Calculated properties

formula  system  functional  remark  typical spacing between each lutetium atom and the closest other lutetium atom [Å]  typical interatomic distance from lutetium to the closest silicon [Å]  typical spacing between each silicon atom and the closest other silicon atom [Å]
LuSi in the amorphous state  melted and then quenched  PBEsol  a learned potential made the glass  3.30  2.77  2.42